{"formula": "NiAs-type scandium monotelluride", "sg": "P63/mmc", "case": "+3% uniaxial strain along [11-20], other dimensions held", "xc": "PET-MAD-S 1.6 (machine-learned potential)", "remark": "without LO-TO splitting", "highest zone-center phonon [cm⁻¹]": 207}
{"formula": "ZnCdSn2O6", "sg": "R3", "xc": "r2SCAN+D3(BJ)", "electron effective mass [electron masses]": 0.21}
{"formula": "orthorhombic RbH2SI", "sg": "Pmma", "xc": "r2SCAN+D3(BJ)-ATM", "volume [Å³ per atom]": 32.1}
{"formula": "Ag2CO3", "sg": "P21/m", "case": "at 12 GPa", "xc": "HSE", "calculated band gap [eV]": 2.02, "experiment": "Ag2CO3 (monoclinic, P21/m) at ambient pressure: band gap 2.5 eV"}
{"formula": "SnSiGe2", "sg": "P3m1", "case": "+4.5% uniaxial strain along [1-100], other dimensions held", "xc": "GGA-PBEsol", "remark": "doubtful: differences from other cells or methods may come from unequal k-meshes, smearings or other settings", "lowest optical phonon at the zone centre (negative if imaginary) [cm⁻¹]": 32.87}
{"formula": "Li3AgCl4", "sg": "R3m", "case": "+2% biaxial strain in the (0001) plane", "xc": "DD-PBE0", "calculated band gap [eV]": 6.08}
{"formula": "tetragonal FeO (iron(II) oxide)", "sg": "P42/mmc", "case": "on the lattice of CuO", "xc": "LDA+U", "remark": "doubtful", "lowest optical phonon at the zone centre (negative if imaginary) [cm⁻¹]": 96.61}
{"formula": "orthorhombic ordered InP0.75Sb0.25", "sg": "Amm2", "xc": "PET-MAD-S 1.6 (machine-learned potential)", "shear modulus (Hill average) [GPa]": 25.81, "Young's modulus (Hill average) [GPa]": 67.37, "Poisson's ratio (Hill average)": 0.305, "Vickers hardness (empirical estimate) [GPa]": 3.897, "longitudinal speed of sound in a polycrystal [km/s]": 4.282, "transverse speed of sound in a polycrystal [km/s]": 2.267}
{"formula": "CaBi2TiO6", "sg": "R3", "case": "at 6 GPa", "xc": "GGA-PBEsol", "lowest optical phonon at the zone centre (negative if imaginary) [cm⁻¹]": 97.00, "mean electronic relative permittivity": 6.601, "long-wavelength refractive index (mean over directions)": 2.569, "birefringence (extraordinary less ordinary index)": -0.148}
{"formula": "orthorhombic BaMg2O3", "sg": "Immm", "case": "+1.6% biaxial strain in the (100) plane, other dimensions held", "xc": "HSE", "calculated smallest direct gap [eV]": 4.791}
{"formula": "monoclinic Cs3La3S3Te2Se", "sg": "Cm", "xc": "HISS", "bulk modulus [GPa]": 34}
{"formula": "rhombohedral CaZrP2", "sg": "R-3m", "xc": "r2SCAN+SOC", "volume [Å³ per atom]": 21.3}